[PBEsol] L12 Au₃Cu, +2% strain along the [001] axis, no transverse cell relaxation: average electron speed at the Fermi level = 8.272 10⁵ m/s, E_strained − E_unstrained = 3.270 meV/atom, σ (uniaxial, tension positive) = 3.735 GPa
[PBE] hafnium nitride (P6₃/mmc, no. 194), uniaxial [0001] strain of -1.6% (remark: doubtful): average electron speed at the Fermi level = 6.712 10⁵ m/s